[PBEsol] ordered Cd0.25Hg0.75Te (R3m, no. 160), neutral Te-site vacancy (site 3 of 4), 32-atom host supercell, chemical potentials taken from the elemental phases (remark: doubtful): E_form = 1.90 eV